## LiAgAl2S4 [I-4, tetragonal]
r2SCAN meta-GGA results
B0: 58 GPa

## LiB6C [Amm2, orthorhombic]
r2SCAN+rVV10 results
net magnetization: 0.0 μB per atom

## HfNF [P4/mmm]
r2SCAN+rVV10 results
volume: 13 A^3/atom

## ZrO2(210) slab [Pca21, orthorhombic]
r2SCAN meta-GGA results
surface energy per unit area: 1.4 J m⁻²
experiment: ZrO2 (monoclinic, P21/c): mean surface energy = 3.4 J/m² (surface enthalpy, anhydrous surface, averaged over facets, calorimetry on nanoparticles)

## In3Ga8CmF36 [P321, trigonal]
HSE06 hybrid DFT results
calculated energy band gap: 5.2 eV

## Ni3Pt2 [P4mm, tetragonal]
r2SCAN meta-GGA results
net magnetization: 0.6 μB per atom

## BaCu2SnS4 [Ama2, orthorhombic]
r2SCAN meta-GGA results
net magnetization: 0.0 μB per atom

## RaTiN2 [P21/c, monoclinic]
r2SCAN+rVV10 results
volume: 19 A^3/atom

## Sr2ZnHfO5 [Ima2, orthorhombic]
r2SCAN meta-GGA results
theoretical density: 6.34 g/cm^3
ΔE vs. competing phases: 37 meV atom⁻¹
cohesion energy: 5.87 eV/atom

## EuPb2Bi [P4/mmm, tetragonal]
r2SCAN+rVV10 results
theoretical density: 10.78 g/cm^3
ΔE vs. competing phases: 12 meV atom⁻¹
cohesion energy: 3.32 eV/atom
Fermi-level density of states: 0.63 per eV per atom

## Cd16Zn15InNTe31 [Cm]
HSEsol results
theoretical density: 5.88 g/cm^3
ΔE vs. competing phases: 33 meV atom⁻¹

## Ca5Ge3O11 [C2/m, monoclinic]
HSE06 hybrid DFT results
ΔEf: -2.6 eV/atom